Cr2O3 [R-3c], O 1s core level
functional: r²SCAN+U
BE relative to the VBM: 528.91 eV

Zn2VIO7 [Pc]
functional: r2SCAN
frequency of the strongest Raman-active phonon: 862 cm^-1
integrated intensity of the strongest Raman line as a percentage of the total: 14
scattering efficiency per unit path length and solid angle of the strongest Raman peak: 340 ×10⁻⁹ per cm per sr
spectrally integrated Raman efficiency (all bands): 2400 ×10⁻⁹ per cm per sr
⟨ε_∞⟩: 4.30

As₄Ba₃Mg₂ [C2/m, no. 12], at 300 kelvin
functional: r²SCAN+rVV10
lattice thermal conductivity along the a axis within a single 100 nm grain: 1.4 W/(m K)
lattice contribution to the thermal conductivity along b within one grain of size 100 nm: 2.4 W/(m K)
c-axis κ_ph within one 100 nm crystallite: 1.2 W/(m K)

beta-NaFeO2-type CdGeN₂
functional: r2SCAN
effective e_33 along the optimum direction: 0.86 C/m²
maximum longitudinal piezoelectric strain coefficient: 4.5 pC/N
largest shear piezoelectric strain coefficient: 7.1 pC/N
magnitude of the hydrostatic piezoelectric coefficient d_h: 0.4 pC/N
maximum longitudinal piezoelectric voltage coefficient: 40.6 mV m/N
maximum thickness-mode electromechanical coupling coefficient k_t²: 2.3 %

CoNiSi₄ [P4/mmm, no. 123]
functional: r2SCAN
average linear thermal expansivity at T = 300 K: 8.3 ×10⁻⁶ K⁻¹
average linear CTE (300–1000 K): 9.5 ×10⁻⁶ K⁻¹
full-QHA average linear expansion coefficient α at 300 K: 8.7 ×10⁻⁶ K⁻¹
Grüneisen parameter γ at 300 K: 1.67
isochoric temperature derivative of pressure at 300 K: 4.6 MPa/K
ΔV_ZP/V_static: 0.65 % of volume

AlBa₃HO₄ [Pnma, no. 62]
functional: r2SCAN
u_rms(O) along a at 298 K: 0.109 Å
rms vibrational amplitude of O in the b direction at 298 K: 0.103 Å
rms displacement of O along c at 298 K: 0.110 Å
u_rms(H) along a at 298 K: 0.163 Å
rms vibrational amplitude of H in the b direction at 298 K: 0.182 Å
rms displacement of H along c at 298 K: 0.174 Å

Mn3VSe4 [P-43m]
functional: r²SCAN+U+rVV10
remark: without LO-TO splitting
highest phonon wavenumber at q = 0 (without LO–TO splitting): 285 cm^-1

AgHoTe₂ [P4̄2₁m, no. 113]
functional: HSE06
intrinsic Seebeck coefficient at 900 K with DOS scattering: 499 μV/K